Computed values

At the rev-vdW-DF2 on r²SCAN+rVV10 geometries level, single Ga atom on freestanding monolayer 1H-MoTe2 with an O_Te substitutional defect in the upper face (remark: not checked against measurements) shows an out-of-plane diffusion barrier across the sheet from the top side, from the landing site of 2.73 eV and a penetration barrier from below, relative to the landing site of 2.14 eV. At the HSE06+rVV10 on r²SCAN+rVV10 geometries level, lone Zr adatom on a suspended 1H-MoS2 sheet, one layer thick, with a 21.8° tilt boundary of pentagons and heptagons with Mo-Mo bonds (remark: not checked against measurements; assumes that the spin changes freely; leaving the opening costs more) shows an energy barrier for passing through the monolayer from the landing site of 1.77 eV. According to rev-vdW-DF2 on r²SCAN+rVV10 geometries, one Se atom on free-standing monolayer 1H-WS2 with a double S vacancy spanning both faces at minimum separation (remark: r2SCAN+rVV10 missed the one such barrier measured; bonds of the sheet break open; assumes that the spin changes freely; partly strain, at r2SCAN+rVV10's lattice constant) has an energy barrier for passing through the sheet from the landing site of 4.52 eV. At the rev-vdW-DF2 level, single Cd atom on freestanding monolayer 1H-TaS2 with an O_S substitutional defect in the upper face (remark: not checked against measurements) shows an out-of-plane diffusion barrier across the sheet from the top side, from the landing site of 3.97 eV and a penetration barrier from below, relative to the landing site of 4.03 eV. At the HSE06+rVV10 on r²SCAN+rVV10 geometries level, Zr adatom on a free-standing 1H-WS2 monolayer with two neighbouring V_S2 column vacancies, top and bottom S missing in each (remark: not checked against measurements; a trap on the path costs more to leave; leaving the opening costs more) shows an energy barrier for passing through the monolayer from the landing site of 3.42 eV. According to RPBE on r²SCAN+rVV10 geometries, single Ca atom on free-standing ML 1T-SnS2 with a top-bottom S vacancy pair at the shortest possible separation (remark: not checked against measurements; may not be converged) has an energy barrier for passing through the monolayer from the landing site of 1.73 eV. At the HSE06-D3(BJ) on r²SCAN+rVV10 geometries level, one Br atom on free-standing graphene with a four-atom hole (one C and its three neighbours) (remark: r2SCAN+rVV10 missed the one such barrier measured; bonds of the sheet break open; partly strain, at r2SCAN+rVV10's lattice constant) shows an energy barrier for passing through the sheet from the landing site of 0.71 eV, an E_TS for permeation (relative to the free atom) of -0.61 eV, an energy relative to ½ Br2 at the transition state for passing through of 0.54 eV and an energy relative to an adatom on the pristine sheet, at the transition state for passing through of -0.03 eV. According to RPBE on r²SCAN+rVV10 geometries, one Cd atom on a free-standing octahedral (1T) HfSe2 monolayer missing one Se atom from its upper face (remark: not checked against measurements; assumes that the spin changes freely) has an out-of-plane diffusion barrier across the sheet from the top side, from the landing site of 2.88 eV and a penetration barrier from below, relative to the landing site of 2.31 eV. According to r²SCAN+rVV10, Y adatom on a free-standing 1H-MoTe2 monolayer containing a single top-layer Te vacancy (remark: not checked against measurements; from below, a trap on the path costs more to leave; the highest hop lies on one face, not in the crossing) has an out-of-plane diffusion barrier across the sheet from the top side, from the landing site of 3.88 eV and a penetration barrier from below, relative to the landing site of 0.52 eV. According to HSE06+rVV10 on r²SCAN+rVV10 geometries, one Pb atom on a free-standing trigonal-prismatic (1H) WSe2 monolayer missing two adjacent Se atoms from its upper face (remark: not checked against measurements) has an out-of-plane diffusion barrier across the sheet from the top side, from the landing site of 6.07 eV and a penetration barrier from below, relative to the landing site of 3.76 eV. According to rev-vdW-DF2 on r²SCAN+rVV10 geometries, a lone C atom on free-standing monolayer h-BN with a four-atom defect hole consisting of one B site and its three neighbouring sites (remark: r2SCAN+rVV10 missed the one such barrier measured; bonds of the sheet break open; the top is no saddle, but the path's highest minimum; only between two bound sites, not for getting free; leaving the opening costs more; partly strain, at r2SCAN+rVV10's lattice constant) has an energy barrier for passing through the sheet from the landing site of 0.00 eV. According to r²SCAN+rVV10, single Fe atom on freestanding monolayer 1H-WS2 with an O_S substitutional defect in the upper face (remark: not checked against measurements; the path crosses beside the opening; assumes that the spin changes freely) has an out-of-plane diffusion barrier across the sheet from the top side, from the landing site of 2.38 eV and a penetration barrier from below, relative to the landing site of 2.47 eV. According to RPBE on r²SCAN+rVV10 geometries, one Cd atom on free-standing graphene with a 555-777 divacancy (remark: not checked against measurements) has an energy barrier for passing through the monolayer from the landing site of 7.70 eV. At the HSE06+rVV10 on r²SCAN+rVV10 geometries level, one Na atom on free-standing single-layer 1H-MoS2 with 2 S vacancies at nearest separation across the two faces, at +4% (tensile) biaxial strain (remark: not checked against measurements; the highest hop lies on one face, not in the crossing) shows an energy barrier for passing through the monolayer from the landing site of 1.69 eV. According to r²SCAN+rVV10, one Si atom on free-standing graphene with a C6-ring vacancy (remark: r2SCAN+rVV10 missed the one such barrier measured; the top is no saddle, but the path's highest minimum; only between two bound sites, not for getting free; leaving the opening costs more) has an energy barrier for passing through the sheet from the landing site of 0.00 eV. At the RPBE on r²SCAN+rVV10 geometries level, one Cd atom on free-standing monolayer 1H-MoTe2 with one Te vacancy in the upper face (remark: not checked against measurements; assumes that the spin changes freely) shows an out-of-plane diffusion barrier across the sheet from the top side, from the landing site of 3.16 eV and a penetration barrier from below, relative to the landing site of 2.79 eV.